Simulation summary

GaB$_2$P$_2$Sb (P3m1)
functional: r2SCAN meta-GGA
volume: 17 Å³/atom

Sc$_2$MnAuC (P4/mmm), under 4 GPa
functional: PET-OMat-S (machine-learned potential)
remark: not the ground state
volume: 15 Å³/atom